interstitial H in amorphous In-Mg oxide (In:Mg = 5:1) (charge -1, with H bonded to In at 1.91 Å, In at 1.95 Å, and 2.51 Å from the nearest O) was studied in r2SCAN (remark: a learned potential made the glass; this method's wavenumbers just missed their lab check), where its highest harmonic wavenumber of H equals 1437 cm-1 and its Bader charge of H equals -0.47 e.
Within r2SCAN, an O vacancy capturing one H in amorphous In-Si-O (In:Si = 14:1) (charge state +1, H bonded to two In atoms (1.92 and 2.07 Å), closest O 2.61 Å away from H) (remark: a learned potential made the glass; this method's wavenumbers just missed their lab check) is found to have a highest harmonic wavenumber of H of 1355 cm-1 and a Bader charge of H of -0.48 e.
an O vacancy holding one H in amorphous In-W-Zn oxide (In:W:Zn = 3:1:2) (charge -1, with H bonded to Zn at 1.66 Å, In at 1.82 Å, and 2.39 Å from the nearest O) was studied in r2SCAN (remark: a learned potential made the glass; this method's wavenumbers just missed their lab check), where its highest harmonic wavenumber of H equals 1800 cm-1 and its Bader charge of H equals -0.42 e.